Task: estimate the r2SCAN result for Mn solute at the Σ13 (431)/[1̄11] symmetrical tilt grain boundary of fcc Cu (one impurity atom per 0.98 nm²) (remark: this method missed its lab check).
Answer: ΔE_seg for the most stable segregation site, bulk Cu substitutional reference (negative = attractive) -0.43 eV